Simulation summary

GaN:F (P63mc, [F] = 1.2×10²¹ cm⁻³, 2.78% of N sites), neutral dopant array, unrelaxed cell (undoped r2SCAN lattice), site symmetry m, SOC off by TASK on r2SCAN geometries (remark: not checked against measurements; another form is close in energy, and other methods may prefer it; the conduction band edge is ill-defined) => change in energy on doping of the lowest level arising from the conduction band edge splitting -1.991 eV, spectral weight of the lowest sublevel of the split CBM 18 %, dopant-induced shift of the second-lowest CBM sublevel 0.345 eV, CB-edge spectral weight in the 2nd-lowest split level 78 %
amorphous mixed oxide of indium, gallium and zinc in the atomic proportions 1:4:1, O atom (bonded to 3 Ga at 1.82 to 1.98 Å), no defects, quench #3 by r²SCAN (remark: such values missed their lab check; a learned potential made the glass) => C_Q(¹⁷O) 5.00 MHz, quadrupolar asymmetry parameter η$_{Q}$ 0.56